PET-OMAD-S (machine-learned potential) predicts that HfIr2In intermetallic in Fm-3m, No. 225 has a volume of 16.8 Å³/atom. r2SCAN+D3(BJ) gives Ga2PSb in Cm, No. 8 a formation energy of -0.31 eV/atom.